Calculated properties

crystal & symmetry & system & functional & remark & computed band gap [eV] \\
\hline
hexagonal Cu3Al & P63/mmc & - & LAK & - & 0.00 \\
tetragonal KAlSe2 & I4/mcm & ε_biax = +2.4% in the (001) plane, all other strains zero & B3LYP & - & 4.19 \\
tetragonal Mn2Zr2CSn2 & I4/mmm & - & DFT-HSE06 & - & 0.00 \\
tetragonal CoAl4Ni2Cu & P4mm & - & DFT-HSE06 & - & 0.00 \\
B2 CoGa & - & - & N12-SX & - & 0.00 \\
monoclinic Pd3AuZn & C2/c & - & optPBE-vdW & - & 0.00 \\
rhombohedral ordered Mg0.4Zn0.6Se0.6Te0.4 & R3m & pressure: 1 GPa & DFT-PBEsol & - & 0.41 \\
monoclinic Sb2AsS2 & C2/m & ε_biax = +2.25% in the (001) plane, all other strains zero & rVV10 & - & 0.19 \\
rhombohedral Nb3W3Ga2 & R32 & +1.5% equibiaxial strain in (11-20) & DFT-r2SCAN & - & 0.00 \\
Co4Ni5 & I4/mmm & - & DFT-r2SCAN & - & 0.00 \\
MnMoO4 & C2/c & - & DFT-HSE06 & not the ground state & 2.04 \\
tetragonal NbW2Al & P4/mmm & P4/mmm-ordered, unlike-pair fraction 33% & TM & - & 0.00 \\